LiSH·H2O in C2/m, No. 12 by r²SCAN+rVV10 => electron effective mass 0.51 m0